DFT results

With r²SCAN, we obtain for Ba$_{2}$RuFeSe$_{6}$ (barium ruthenium iron selenide) (Fm$\bar{3}$m, no. 225) a calculated band gap of 0.00 eV. With DFT-LDA, we obtain for IrNi$_{5}$ intermetallic (P$\bar{6}$2m, no. 189) a calculated band gap of 0.00 eV. With r²SCAN, we obtain for Al$_{4}$Ga$_{2}$Sb$_{3}$As$_{3}$ (Cm, no. 8) a calculated band gap of 0.50 eV. Calculations on LiSbSe2 (R-3m) with revPBE0 yield a calculated band gap of 1.85 eV. Calculations on LiHf$_{2}$Cl$_{6}$ (lithium hafnium chloride) (P$\bar{3}$1m, no. 162) (external pressure of 2 GPa) with r²SCAN yield a calculated band gap of 0.00 eV. Calculations on AlAgGeS$_{4}$ (I$\bar{4}$, no. 82) (uniaxial strain ∥ [001]: -1%) with SCAN0 yield a calculated band gap of 4.14 eV. With HSE, we obtain for AlBiSe (Pnma) a calculated band gap of 1.13 eV. Calculations on Al$_{4}$InBAs$_{6}$ (Cm, no. 8) (in the unit cell of InAl$_{4}$BP$_{6}$) with HSE yield a calculated band gap of 1.03 eV.